compound; space group; case; functional; remark; result
solid Ti2(C8H14NO2)2(OiPr)6 (C8H14NO2 has SMILES COCCN=C(C)C=C(C)[O-]); -; molecular solid, space group P-1, 1 formula unit in the primitive cell, assumed isostructural with the zirconium analog; r²SCAN+rVV10//rev-vdW-DF2; "the same calculation in rev-vdW-DF2 missed its lab check on differences between like compounds; melting and decomposition are ignored; a very soft mode may overstate the entropy and pressure"; "log10 of the vapor pressure in Pa (0 °C) -5.3; log10 of the vapor pressure in Pa (25 °C) -3.0; log10 of the vapor pressure in Pa (50 °C) -1.0; log10 of the vapor pressure in Pa (100 °C) 2.2; sublimation temperature at a vapor pressure of 1 Torr 372 K"
S-doped InAlP2 (P4̅m2), 6.25% S_P, 1.4×10²¹ cm⁻³; -; chemically ordered alloy, periodic neutral impurities, r2SCAN lattice of the undoped host, spin-orbit coupling neglected; HSE06 on r²SCAN geometries; "this method missed its lab check; the sampled k-points may miss some valleys"; "optical effective mass (undoped host with as many electrons in jellium) 0.430 m_e; unscreened plasma energy (undoped host with as many electrons in jellium) 2.09 eV"
Al3Ni2; P-3m1; chromium diffusing by the vacancy mechanism, replacing aluminum, with an aluminum-site vacancy as its partner; r2SCAN; "this method missed its lab check; an upper bound"; activation energy of diffusion at a fixed vacancy concentration 0.71 eV
m-ZrO2; -; yttrium at the zirconium position next to carbon at the oxygen position (Y_Zr–C_O), charge 0, spin 1/2, on the O site with 3 Zr at a mean 2.09 Å, about C1 symmetry, nucleus: Zr with 7 O at 2.04 to 2.28 Å, 3.17 Å from the atom with the most spin; DD-PBE0 on HSE06 geometries; the isotropic part lacks core polarization; axial ⁹¹Zr hyperfine coupling b (A∥ = a + 2b) -2.04 MHz
amorphous mixed oxide of indium, gallium and zinc in the atomic proportions 1:1:4; -; "Zn atom (bonded to 5 O and 1 H; to 5 O without the defect; 1.78 Å from the defect) at interstitial H (charge -1; as H on metal; nearest metals Zn at 1.6 Å, Zn at 1.8 Å, Zn at 2.7 Å, Zn at 3.0 Å and Ga at 3.1 Å)"; HSE06 on r²SCAN geometries; "such values missed their lab check; a learned potential made the glass; usually not the lowest form at this charge"; quadrupole coupling C_Q of ⁶⁷Zn 22.0 MHz
MoN; Pnma; interstitial B, most stable site, B takes a site of N and pushes that atom out, B next to 1 N, host N displaced off the lattice sites; r2SCAN; -; "shortest B-N distance 1.35 Å; distance of B from the nearest ideal N site (a vacated one) 0.36 Å"
amorphous SiOₓ with x = 1.5 (modelled as Si44O66); -; one NH3 molecule, at one cell's bottleneck, in a ring of 8 Si and 7 O atoms, centred 1.72 Å from the nearest atom of the undisturbed glass, closest contact H to O 1.90 Å; r²SCAN+rVV10; "not checked against measurements; the glass is a bond-switching model; for the intact gas, which may also react with the glass"; "barrier to permeation (highest point of the easiest path through the glass, relative to the free gas) 0.66 eV; barrier to diffusion (highest point of the easiest path through the glass, relative to the lowest site) 1.35 eV; zero-point correction to the barrier to permeation 0.15 eV"
otherwise clean Ge(001)-(2×1) surface; -; "reaction C3H7* → H* + C3H6(g) (β-hydride elimination; the group's β H atom goes to a surface Ge atom that is two bonds from its site) at the two atoms of one dimer (Ge-C3H7 and Ge-H), 2.56 nm² supercell"; r²SCAN+rVV10; -; "H-Ge distance at the transition state (a bond that the reaction forms) 1.62 Å; C-H distance at the transition state (a bond that the reaction breaks) 1.95 Å; Ge-C distance at the transition state (a bond that the reaction breaks, shorter of two) 2.20 Å; Ge-C distance at the transition state (a bond that the reaction breaks, longer of two) 3.13 Å; lower bound on the transition state's imaginary frequency 491 cm-1"